Calculated properties

At the AM05 level, L12 PtCu3(111) (10.6 Å thick film) shows a density of states within about 0.2 eV of the Fermi level of 0.388 states/eV per atom. At the HSE06 level, Cd incorporated on the Ti sublattice in Cr3Si-type Ti3Pt (1 out of 24) shows a density of states within about 0.4 eV of the Fermi level of 0.741 states/eV per atom.